Calculated properties

MACE-MPA-0 (machine-learned potential) predicts that the (11-20) surface of B2NP in R3m (10.2 Å film) has a surface formation energy of 0.60 J m-2. EAM (force field) predicts that a (001)-oriented MoTa6 surface in C2/m (7.2 Å slab) has a surface formation energy of 2.43 J m-2. EAM (force field) gives a (001)-oriented Cu3Ni2 surface in Immm (19.0 Å slab) a surface formation energy of 2.91 J m-2. GGA-PBE predicts that a (001)-oriented BiNaSe2 surface in Fd-3m (9.1 Å slab) has a surface formation energy of 0.23 J m-2. r²SCAN predicts that a (001)-oriented Cu surface in Fm-3m (10.9 Å slab) has a surface formation energy of 1.70 J m-2. Experimentally, Cu (Fm-3m) has a mean surface energy of 1.67 J/m² (solid-vapour, used for boundary data at 1065 C). GGA-PBE gives the (11-20) surface of wurtzite CuCl in P63mc (7.7 Å film) a surface formation energy of 0.00 J m-2. optB88-vdW predicts that the (010) surface of Zr2SiGe in Pmn21 (7.0 Å film) (remark: doubtful: it includes the strain energy of another functional's geometry) has a surface formation energy of 2.14 J m-2. GGA-PBEsol gives a (10-10)-oriented NiPt surface in R-3m (4.6 Å slab) a surface formation energy of 2.28 J m-2. GGA-PBEsol predicts that a (110)-oriented L10-ordered GaMn surface (15.3 Å slab) (remark: doubtful: it includes the strain energy of another functional's geometry) has a surface formation energy of 1.79 J m-2. PET-MAD-S 1.6 (machine-learned potential) predicts that the (11-20) surface of HfMoN2 in P-6m2 (5.9 Å film) has a surface formation energy of 2.54 J m-2. r²SCAN gives a (110)-oriented Ge2NiPd surface in Pmm2 (9.7 Å slab) (remark: doubtful: it includes the strain energy of another functional's geometry) a surface formation energy of 0.75 J m-2. GGA-PBEsol gives the (001) surface of Fe in Fm-3m (3.4 Å film) (remark: doubtful) a surface formation energy of 3.70 J m-2. Experiment gives Fe (δ, Im-3m) a mean surface energy of 1.91 J/m² (at melting point, in argon, zero creep).